Calculated properties

## ordered Al0.625Ga0.375P0.125As0.875 (Cm)
r²SCAN results
ΔH_mix relative to Ga8PAs7 (Cm) and Al8PAs7 (Cm): 3.917 meV atom⁻¹

## ordered Mg0.5Cd0.5S, (11-20)-oriented slab, t_film ≈ 8 Å, surface ∥ parent {110}_cubic, outermost S → Te
HSE06@PBE results
electron affinity: 3.41 eV

## BaCuO2 (Cmcm), N substituting for O (6-fold site), 6.25% N
r²SCAN results
near-Fermi-level density of states (DOS, window half-width ≈ 0.4 eV): 0.272 states/eV per atom

## ordered TaWS3.5Se0.5 (P3m1), neutral selenium-on-sulfur antisite (site 7 of 7), 36-atom supercell
PBE+D3(BJ) results
near-Fermi-level density of states (DOS, window half-width ≈ 0.4 eV): 0.325 states/eV per atom

## Ge3C (P3m1), (11-20) face, 5.3 Å thick
LDA results
nearest-neighbor distance averaged over all atoms: 2.072 angstrom
distance between the top and bottom atomic planes of the slab: 4.684 angstrom
shortest interatomic contact: 1.879 angstrom

## Bi2Te3-type indium(III) telluride (R-3m)
PBE+D3 results
near-Fermi-level density of states (DOS, window half-width ≈ 0.4 eV): 0.338 states/eV per atom

## rock-salt scandium nitride, (001) face, 20.3 Å thick
PBE0 results
electron affinity: 2.89 eV

## CaPd2Ge2 (I4/mmm), (100) face, 6.5 Å thick
PBE results
work function Φ: 3.93 eV